α-cristobalite SiO₂ (101) with silanol number αOH = 4.9 nm⁻² (single silanols), surface O atom (bonded to Si, and to Sb of the adsorbate; 0.3 Å below the adsorbate-free surface's top heavy atom) beside the adsorbed product of the step O-H* + Sb(OEt)3 → O-Sb(OEt)2* + EtOH, areal coverage of 0.61 per square nanometer; r2SCAN on r2SCAN+rVV10 geometries (remark: the product may have lower forms); ground-state Bader charge of O: -1.47 e